With LAK, we obtain for FeSnSi (No. 139) (remark: doubtful: it includes the strain energy of another functional's geometry) an energy of mixing ΔE$_{mix}$ (reference states: FeSi$_2$ and FeSn$_2$, both in space group P4/mmm) of 126.2 meV per atom.
With PBEsol, we obtain for ordered FeSn$_{1.5}$Si$_{0.5}$ (No. 107) an energy of mixing ΔE$_{mix}$ (reference states: FeSi$_2$ and FeSn$_2$, both in space group P4/mmm) of 86.85 meV per atom and a Poisson's ratio ν$_H$ in the Hill approximation of 0.331.